First-principles data

compound  space group  case  functional  remark  result
Ba3Sr3Te2Se4  C2, #5  -  r²SCAN  -  E_form -2.25 eV per atom
L12 Ni3Ge  Pm-3m  +1.6% uniaxial strain along [111]  r2SCAN+rVV10  -  DOS near EF (about ±0.2 eV) 0.582 states/eV per atom; Fermi-surface average of vF 1.524 10⁵ m/s; E_strain 2.659 meV/atom; uniaxial stress (tension positive) 4.825 GPa
TiTaNbIr  F-43m, #216  -  PET-OMAD-S (machine-learned potential)  -  E_form -0.46 eV per atom
Au2AgAl  P4/mmm  -  HISS  -  average volume per atom 16.7 Å^3/atom
ScFeB2O6  R-3, #148  -  GGA-PBEsol  not the ground state  ΘD (elastic) 736.9 K
RbRhTe2  R-3m, #166  -  DFT-LDA  -  electron effective mass m* 0.18 m0
BeZnS2  Pmn2_1, #31  -  SevenNet-l3i5 (machine-learned potential)  -  G_Hill 39.21 GPa; modulus of elasticity (Hill average) 101.0 GPa; Poisson's ratio νH in the Hill approximation 0.288; polycrystalline longitudinal elastic wave velocity vl 6.263 km s⁻¹; isotropic aggregate VS 3.418 km s⁻¹; ΘD (elastic) 440.2 K
CsNbS3  Amm2, #38  -  GGA-PBEsol  -  average volume per atom 27.6 Å^3/atom
Lu3FeSb  Pm-3m, #221  -  GGA-PBEsol  -  ΘD (elastic) 197.2 K
AgZn2GaSe4  I-42m, #121  +2.4% [110] uniaxial strain  HSE  -  average volume per atom 24.3 Å^3/atom
CaAgSeCl  R-3m, #166  (0001) plane strained biaxially by -1.5%  r2SCAN+D3(BJ)  without LO-TO splitting  highest phonon wavenumber at q = 0 (without LO–TO splitting) 269 1/cm
InGa3Sb2As2  R3m, #160  -  HSE  -  average volume per atom 27.3 Å^3/atom
K2ZrWO6  Fm-3m  -  GGA-PBEsol  without LO-TO splitting  highest phonon wavenumber at q = 0 (without LO–TO splitting) 901 1/cm
Ba2N2Te  C2/m, #12  -  GGA-PBEsol  -  DOS near EF (about ±0.2 eV) 0.465 states/eV per atom; G_Hill 21.22 GPa; modulus of elasticity (Hill average) 54.35 GPa; Poisson's ratio νH in the Hill approximation 0.280; polycrystalline longitudinal elastic wave velocity vl 3.607 km s⁻¹; isotropic aggregate VS 1.992 km s⁻¹
MgRuPb2O6  C2/m  -  MACE-MPA-0 (machine-learned potential)  -  average volume per atom 12.8 Å^3/atom
Hg4S2SeTe  R3m, #160  -  vdW-DF3-opt2  -  E_form -0.12 eV per atom